Simulation summary

monoclinic Mg₂BaSi₂O₇ (space group C2/c, #15) was studied in r²SCAN, where its high-frequency dielectric constant ε∞ (r2SCAN) equals 2.74.
monoclinic Ti₃PbO₇ (space group P2₁/m, #11) was studied in Meep, on r2SCAN with the gap of HSE06, where its metalens zone efficiency at 532 nm equals 53.5 %.
orthorhombic CuYBaTe₃ (space group Cmcm, #63) was studied in r²SCAN, where its high-frequency dielectric constant ε∞ (r2SCAN) equals 7.97.
orthorhombic AlZnON (space group Pca2₁, #29) was studied in HSE06 with spin-orbit coupling where it matters, averaged at 300 K, over all directions, where its ⟨mh*⟩ (HSE06) equals 1.20 m0.
Within HSE06, on the structure from r2SCAN+U, of the electrons alone, at long wavelengths, orthorhombic CrVO4 (space group Cmcm) is found to have a Δn of 0.071 and a n of 2.148.
Within r2SCAN+rVV10, the tetragonal Hg₄MgSe₅(132) surface (space group I-4, #82) is found to have a specific surface energy of 0.36 J/m2.
the cubic Laves phase Pd₂Ca(100) surface was studied in r²SCAN, where its specific surface energy equals 1.23 J/m2.
Within Boltzmann equation in r2SCAN, rhombohedral Sc₂CS (space group R-3m, #166) is found to have a relative coherence contribution to the lattice thermal conductivity at room temperature (BTE, r2SCAN) of 0.80 % and a mean ratio of phonon line width to phonon frequency at room temperature (DFT-BTE, r2SCAN) of 1.12 %.
orthorhombic Al₂Ag₃Rb (space group Cmcm, #63) was studied in anisotropic Eliashberg theory in r2SCAN, where its Tc (anisotropic Eliashberg, r2SCAN) equals 0.0 K.
Within r2SCAN+rVV10, hexagonal SnCoTh (space group P-62m, #189) is found to have a hyperbolic bandwidth of 0.00 eV, a C* value in CIELAB colour space of 2, a L* value of 78.4, an a* of 2, a color coordinate b* of -2 and a minimum principal-axis plasma energy ħω_p,min of 1.59 eV.
Within strained cells' stresses (r2SCAN), tetragonal SnHgK₂Se₄ (space group I-42m, #121) is found to have an input longitudinal modulus for the AMSET calculation of 40 GPa.
Within r2SCAN+rVV10, Na5InS4 (space group P21/m) is found to have a volume per atom of 22.7 A^3/atom.
Within r²SCAN, orthorhombic Sc₃AsS₂ (space group Immm, #71) is found to have a clean-limit London penetration depth (r2SCAN, with any spin-orbit correction) of 44 nm, a ξ_clean (r²SCAN, incl. spin-orbit coupling correction, if any) of 1039 nm, a λ × mean-squared phonon energy from r2SCAN (SOC correction included, if any) of 242 meV², a logarithmic average phonon frequency ω_log in r2SCAN, including any spin-orbit correction of 21.4 meV and a pair-breaking current density in the absence of defects of 4.9 MA/cm².
Within r²SCAN, orthorhombic AlCdCuTe₃ (space group C222₁, #20) (temperature: 300) is found to have a phonon thermal conductivity κph in the direction where it is highest, from the Boltzmann equation with r2SCAN at room temperature of 4.94 W/(m·K), a lattice contribution to the thermal conductivity at room temperature (directional average, single isotope per element, r2SCAN + BTE) of 4.42 W/(m·K), a four-phonon scattering rate of heat-carrying phonons normalized to their total rate at room temperature (Boltzmann equation, r2SCAN functional) of 16.0 %, a phonon MFP at 50% of cumulative κL at room temperature from the Boltzmann transport equation with r2SCAN of 119.6 nm, a phononic thermal conductivity κph parallel to the crystallographic a axis at room temperature from the BTE at the r2SCAN level of 4.82 W/(m·K) and a lattice contribution to the thermal conductivity along b at room temperature (Boltzmann transport, r2SCAN meta-GGA) of 3.34 W/(m·K).
hexagonal Zr₄MgC₃ (space group P6₃/mmc, #194) (NSP calculation) was studied in r²SCAN, where its volumetric mass density equals 5.45 g/cm3, its cohesive energy Ec equals 6.70 eV per atom and its DOS at the Fermi level equals 0.323 per eV per atom.
Within a photodiode's simulation (drift-diffusion from r2SCAN+rVV10 and HSE06, with an input set by hand), hexagonal Al₃LuC₃ (space group P6₃/mmc, #194) (wavelength: 670, thickness: 2500, diameter: 30, bias: 5, gap: HSE06, bands: semilocal, permittivity: 25) (remark: with an input set by hand; for evenly absorbed light, since the calculation absorbs none) is found to have a bandwidth (BW) as a photodiode of 6.32 GHz and a saturation current density J_sat of 1807.4 A/cm².